Computed values

r2SCAN gives hexagonal Zr6GeBi2(10-10) surface (P-62m) (thickness t = 19.8 Å) a calculated band gap Eg of 0.00 eV.